First-principles data

compound	system	method	remark	result
bare tungsten(110)	reaction MoO2(acac)2 → C10H13MoO6* + H* (by C-H scission; MoO2(acac)2 = bis(acetylacetonato)dioxomolybdenum) at a full inhibitor layer of acetic acid (bound by AcOH → C2H3O2* + ½ H2; 7.4 per nm²), less one molecule per cell,, 1.48 nm² cell	optB88-vdW//r²SCAN+rVV10	not checked against measurements; a product has no bond to the surface, and might desorb	reaction energy (from the separated reactants to the adsorbed products) -0.47 eV
amorphous HfO2 with 6.7 OH per nm²	reaction O-[C3H9Si]* + InCp → O-In* + [C3H9Si]C5H5 (InCp = (cyclopentadienyl)indium) at a full inhibitor layer of (dimethylamino)trimethylsilane (bound by SiMe3(NMe2) + H* → SiC3H9* + C2H7N; 2.5 per nm²), 1.19 nm² cell	ωB97M-V//r²SCAN+rVV10	not checked against measurements; one patch of a glass that a learned potential made	reaction energy (from the separated reactants to the adsorbed products) 0.39 eV; reaction energy (from the separated reactants to the separated products) 0.77 eV
bare TiN(100)	reaction RuCpEt(CO)2 → Ru(C5H5)(CO)2* + Et* (RuCpEt(CO)2 = dicarbonyl(cyclopentadienyl)(ethyl)ruthenium), 1.16 nm² cell	optB88-vdW//r²SCAN+rVV10	not checked against measurements	reaction energy (from the separated reactants to the adsorbed products, with the surface annealed) -2.15 eV
bare copper(111)	reaction [C6H6N]* + Hf(MeCp)2Me2 → Me* + [C6H6N]Hf(MeCp)2Me (Hf(MeCp)2Me2 = dimethylbis(methylcyclopentadienyl)hafnium) at a full inhibitor layer of aniline (bound by aniline → C6H6N* + ½ H2; 5.4 per nm²), less one molecule per cell,, 1.48 nm² cell	rev-vdW-DF2//r²SCAN+rVV10	not checked against measurements; a surface atom is drawn up, over an unknown barrier	reaction energy (from the separated reactants to the adsorbed products) 0.89 eV; reaction energy (from the separated reactants to the separated products) 1.88 eV